DFT results

| Crystal | System | Functional | Remark | Result |
|---|---|---|---|---|
| the 180° domain wall on (21-30) in wurtzite AlN | an IDB* with a kink every 2½ cells, whose step moves those kinks, at -2% biaxial strain across the polar axis | r²SCAN+rVV10 | - | mean bond distance around Al atoms in the domain interior 1.870 angstrom; mean Al bond length at the domain wall 1.861 angstrom; mean bond length about Al atoms at the energy maximum along the wall-migration path 1.858 angstrom |
| TiO$_{2}$ in the rutile structure with Al on 2 of the Ti sites and 1 O site left vacant in 8 formula units | lowest arrangement found, (001) film at 0% biaxial strain, space group Cm | r²SCAN+rVV10 | not checked against measurements | average bond length d$_{av}$ of Al 1.873 angstrom; minimum Al bond distance d$_{min}$ 1.781 angstrom; CN_eff(Al) 5.4; maximum deviation of aluminum from its ideal crystallographic position 0.29 angstrom; average bond length d$_{av}$ of Ti 1.927 angstrom; minimum Ti bond distance d$_{min}$ 1.750 angstrom |